We ran DFT-PBEsol on BeCuAgGeTe₄ [I-4] and found that its longitudinal wave velocity of the polycrystalline aggregate is 3.697 km/s, its transverse elastic wave velocity in the polycrystal is 1.846 km/s and its Debye temperature ΘD from the average sound velocity is 206.7 K.
When YNi₂In₄ [I4/mmm] is calculated with HISS, the calculated bandgap energy is 0.00 eV.